Q: What does LAK on r2SCAN geometries give for a Ga atom (bonded to 4 O; 2.37 Å from the defect) at interstitial H (charge +1; as a hydroxyl; nearest metals Ga at 2.4 Å, Zn at 2.6 Å, Ga at 3.2 Å, Zn at 3.4 Å and Zn at 3.6 Å) in Ga-Zn-O in the amorphous phase (Ga:Zn at. ratio 1:1) (remark: such values missed their lab check; a learned potential made the glass; includes a lasting rearrangement of the glass)?
A: The quadrupole coupling C_Q of ⁷¹Ga is 16.4 MHz.

Q: What does r²SCAN give for a Ga atom (neighbours O at 1.84, 1.89 and 1.90 Å; H at 1.62 Å; nearest metal Ga at 3.01 Å; 1.62 Å from the defect) at an O vacancy holding two H (charge +2; as one H on metal and a hydroxyl; the missing O was bonded to 1 In, 2 Ga and 1 Zn; nearest metals Ga at 1.8 Å, Ga at 2.3 Å, In at 2.4 Å, Zn at 2.8 Å and Ga at 3.4 Å) in amorphous In-Ga-Zn oxide (In:Ga:Zn = 2:3:1) (remark: such values missed their lab check; a learned potential made the glass; the sign means little, as η is near 1)?
A: The quadrupole coupling C_Q of ⁷¹Ga is 12.9 MHz and the field-gradient asymmetry η is 0.90.